Computed values

bilayer of WSSe (S-W-Se from the bottom) on MoSSe (Se-Mo-S from the bottom) in AbA CaC stacking, atomic planes listed from the bottom, A/B/C for anions, layers strained to share one in-plane unit cell / HSE06-D3(BJ) on r2SCAN+rVV10 geometries (remark: not checked against measurements) / potential step (top vacuum minus bottom vacuum) 49.6 mV
3-layer stack of BN in Ab Ca Ab stacking, atomic planes listed from the bottom, A/B/C for anions and a/b/c for cations / HSE06-D3(BJ) on r2SCAN+rVV10 geometries (remark: not checked against measurements) / potential step (top vacuum minus bottom vacuum) 0.0 mV / out-of-plane 2D polarisation (positive upwards) 0.000 pC/m
bilayer of MoSSe (S-Mo-Se from the bottom) on WSe2 in AbA AbA stacking, atomic planes listed from the bottom, A/B/C for anions, layers strained to share one in-plane unit cell / rev-vdW-DF2 (remark: not checked against measurements) / potential step (top vacuum minus bottom vacuum) 652.2 mV
2L MoS2 (3R, AbA/BcB), biaxial strain of -4%, stacking sequence read from the bottom up, capital letters denote anions / optB86b-vdW (remark: not checked against measurements) / potential step (top vacuum minus bottom vacuum) -44.8 mV / interlayer shear phonon frequency with the layers treated as rigid 20.8 1/cm / rigid-layer compressional mode frequency 35.4 1/cm / ΔEVB at K (two highest valence bands) 48 meV / V_top − V_bottom (mean electrostatic potential at each layer's atoms) -42.2 mV
AbA-CbC-stacked bilayer of Janus MoSSe (Se-Mo-S, bottom to top) on MoSe2, atomic planes listed from the bottom, A/B/C for anions, layers strained to share one in-plane unit cell / rev-vdW-DF2 (remark: not checked against measurements) / potential step (top vacuum minus bottom vacuum) -730.8 mV / interlayer shear phonon frequency with the layers treated as rigid 12.2 1/cm / rigid-layer compressional mode frequency 28.1 1/cm